{"formula": "ZrW2Mo2C5", "sg": "P3m1", "case": "on the lattice of TaW2Mo2C5", "xc": "HISS", "near-Fermi-level density of states (DOS, window half-width ≈ 0.2 eV) [states/eV per atom]": 0.272}
{"formula": "Sr2CdO3", "sg": "Imm2, no. 44", "xc": "PBEsol", "remark": "without LO-TO splitting", "maximum zone-center phonon frequency (no LO-TO splitting) [cm^-1]": 481}
{"formula": "ordered AgIn0.5Ga0.5O2", "sg": "R-3m, no. 166", "case": "superlattice with a 1 + 1 repeat", "xc": "PBEsol", "atomic volume [A^3/atom]": 13.2}
{"formula": "Ti4TaCo3", "sg": "P4/mmm, no. 123", "case": "+1.6% uniaxial deformation along [110]", "xc": "WC", "near-Fermi-level density of states (DOS, window half-width ≈ 0.2 eV) [states/eV per atom]": 1.024, "strain energy [meV per atom]": 1.540, "axial stress under uniaxial loading (tensile positive) [GPa]": 2.457}
{"formula": "Cu2Ga2O5", "sg": "R3m, no. 160", "xc": "r²SCAN", "total magnetic moment per atom [μB/atom]": 0.22}
{"formula": "LaCaCu2Ga2", "sg": "P-3m1, no. 164", "case": "with the lattice vectors of SrCaCu2Ga2", "xc": "PBEsol", "ρ × λ parallel to the c axis [10⁻¹⁶ Ω m²]": 13.88}
{"formula": "BaSr3Pd", "sg": "Pm-3m, no. 221", "xc": "r²SCAN", "remark": "without LO-TO splitting", "maximum zone-center phonon frequency (no LO-TO splitting) [cm^-1]": 128}
{"formula": "WPt2S2Se4", "sg": "P3m1, no. 156", "xc": "rVV10", "bulk modulus B [GPa]": 46}